DFT results

At the r2SCAN meta-GGA level, the (10-17) surface of Sc2MgN (space group R-3m) shows a work function φ of 3.12 eV.